First-principles data

formula & space group & case & theory & remark & result \\
\hline
Zr2SbP & P63/mmc & Hf substituting for Zr, 1 in 16 & r²SCAN & - & density of states within about 0.4 eV of the Fermi energy 0.288 states/eV per atom \\
Hf$_2$GaN & R3m & - & HSE & - & calculated VBM–CBM gap 0.0 eV \\
Pb$_2$SSe (1 0 1) surface & P4/nmm & 12.3-Å-thick slab & HSE & - & mean nearest-neighbor separation 2.795 angstrom; film thickness measured between the outermost atomic centers 11.35 angstrom; shortest interatomic contact 2.626 angstrom \\
scandium monotelluride & P4/nmm & neutral interstitial Te, Sc-rich case, periodic cell with 32 atoms & SOGGA & doubtful: it includes the strain energy of another functional's geometry & ΔE$_f$ 3.8 eV \\